At the DFT-PBE level, rhombohedral Hf4WC5 (R-3m, rhombohedral) shows a near-Fermi-level density of states (DOS, window half-width ≈ 0.2 eV) of 0.202 states/eV per atom.
According to DFT (LDA), rhombohedral Ga2NP (R3m, rhombohedral) (at 12 GPa) has a near-Fermi-level density of states (DOS, window half-width ≈ 0.2 eV) of 0.072 states/eV per atom.
At the DFT-r2SCAN level, monoclinic CrNbB7C (Pm, monoclinic) shows a near-Fermi-level density of states (DOS, window half-width ≈ 0.2 eV) of 0.120 states/eV per atom.
At the DFT-PBE level, rhombohedral MoLiN2 (R3m, rhombohedral) (biaxial ε_∥ = -1%, (10-10) plane) shows a near-Fermi-level density of states (DOS, window half-width ≈ 0.2 eV) of 0.625 states/eV per atom, an average Fermi velocity of 3.003 10⁵ m/s, an E_strained − E_unstrained of 2.056 meV per atom and an average in-plane stress (tensile positive) of -3.367 GPa.
At the PW91 level, MnFeCo6 (P4/mmm) shows a near-Fermi-level density of states (DOS, window half-width ≈ 0.2 eV) of 1.457 states/eV per atom, a spin polarization near the Fermi level of -18.15 % and a maximum local spin moment of 2.573 μB.
At the rev-vdW-DF2 level, tetragonal GaInO2 (P4mm, tetragonal) shows a near-Fermi-level density of states (DOS, window half-width ≈ 0.2 eV) of 0.228 states/eV per atom.
According to optB88-vdW, trigonal VTi2CN2 (P-3m1, trigonal) (remark: doubtful) has a near-Fermi-level density of states (DOS, window half-width ≈ 0.2 eV) of 0.480 states/eV per atom.
At the DFT-PBE level, tetragonal NaInO (P4/mmm, tetragonal) ((110)-plane biaxial strain: +2.25%, cell clamped out of plane) shows a near-Fermi-level density of states (DOS, window half-width ≈ 0.2 eV) of 0.223 states/eV per atom, an E_strained − E_unstrained of 7.851 meV per atom and an average in-plane stress (tensile positive) of 3.084 GPa.
According to optB88-vdW, corundum V2O3 (R-3c, rhombohedral) (same cell size and shape as Cr2O3) has a near-Fermi-level density of states (DOS, window half-width ≈ 0.2 eV) of 0.854 states/eV per atom and a maximum local spin moment of 1.181 μB. Measurements on unstrained V2O3 (R-3c) find an ordered moment of 1.2 μB (for V).
At the DFT-PBE level, rhombohedral W2CSi (R-3m, rhombohedral) shows a near-Fermi-level density of states (DOS, window half-width ≈ 0.2 eV) of 0.656 states/eV per atom and an average Fermi velocity of 4.966 10⁵ m/s.
According to PW91, TiAg (Pm-3m) (on the lattice of MgAg) has a near-Fermi-level density of states (DOS, window half-width ≈ 0.2 eV) of 0.947 states/eV per atom, an average Fermi velocity of 2.909 10⁵ m/s, a spin polarization near the Fermi level of 16.72 % and a maximum local spin moment of 1.023 μB.
At the DFT-PBEsol level, orthorhombic Sn2Hg2Mn (Fmmm, orthorhombic) shows a near-Fermi-level density of states (DOS, window half-width ≈ 0.2 eV) of 0.366 states/eV per atom, a spin polarization near the Fermi level of 51.18 % and a maximum local spin moment of 1.061 μB.
At the rev-vdW-DF2 level, hexagonal MoAsBr (P-6m2, hexagonal) shows a near-Fermi-level density of states (DOS, window half-width ≈ 0.2 eV) of 0.942 states/eV per atom.
At the AM05 level, NbC (P63/mmc) shows a near-Fermi-level density of states (DOS, window half-width ≈ 0.2 eV) of 0.482 states/eV per atom.
At the DFT-PBE level, a sheet of YCI shows a near-Fermi-level density of states (DOS, window half-width ≈ 0.2 eV) of 0.303 states/eV per atom.
At the AM05 level, TiN shows a near-Fermi-level density of states (DOS, window half-width ≈ 0.2 eV) of 0.401 states/eV per atom and an average Fermi velocity of 7.379 10⁵ m/s.
At the WC level, tetragonal NbZr2N3 (I4/mmm, tetragonal) (uniaxial strain ε = +1% along [001]) shows a near-Fermi-level density of states (DOS, window half-width ≈ 0.2 eV) of 0.403 states/eV per atom.
At the DFT-r2SCAN level, orthorhombic PbSn2Si5 (Cmm2, orthorhombic) shows a near-Fermi-level density of states (DOS, window half-width ≈ 0.2 eV) of 0.047 states/eV per atom.
At the DFT (LDA) level, cubic BiTl (Pm-3m, cubic) shows a near-Fermi-level density of states (DOS, window half-width ≈ 0.2 eV) of 0.582 states/eV per atom.
According to DFT-PBE, tetragonal GaAlSc2As4 (P4/mmm, tetragonal) has a near-Fermi-level density of states (DOS, window half-width ≈ 0.2 eV) of 0.346 states/eV per atom.
At the RPBE level, orthorhombic NiPtCoFe (Pmmm, orthorhombic) (uniaxial strain ε = +0.75% along [010]) shows a near-Fermi-level density of states (DOS, window half-width ≈ 0.2 eV) of 0.673 states/eV per atom, a spin polarization near the Fermi level of -43.75 % and a maximum local spin moment of 2.897 μB.
At the DFT (LDA) level, Al shows a near-Fermi-level density of states (DOS, window half-width ≈ 0.2 eV) of 0.379 states/eV per atom, an average Fermi velocity of 15.00 10⁵ m/s, a shear modulus (VRH average) of 34.89 GPa, an isotropic Young's modulus in the Voigt–Reuss–Hill (VRH) scheme of 91.99 GPa, an elastic stiffness coefficient c11 of 124.5 GPa and an elastic stiffness coefficient c12 of 64.32 GPa. In the lab, it shows a shear modulus of 26 GPa (fcc), a Young's modulus of 70 GPa (thin rod), a C11 of 108 GPa (fcc, single crystal, 298 K) and a C12 of 62 GPa (fcc).
According to DFT-PBE, monoclinic NiCoRu2 (P2/m, monoclinic) has a near-Fermi-level density of states (DOS, window half-width ≈ 0.2 eV) of 1.221 states/eV per atom, an average Fermi velocity of 3.647 10⁵ m/s, a spin polarization near the Fermi level of -10.80 % and a maximum local spin moment of 1.154 μB.
At the r²SCAN+rVV10 level, hexagonal WCrN2 (P-6m2, hexagonal) (biaxial ε_∥ = -1.5%, (0001) plane) shows a near-Fermi-level density of states (DOS, window half-width ≈ 0.2 eV) of 0.662 states/eV per atom, an average Fermi velocity of 2.316 10⁵ m/s, a spin polarization near the Fermi level of 81.26 % and a maximum local spin moment of 1.608 μB.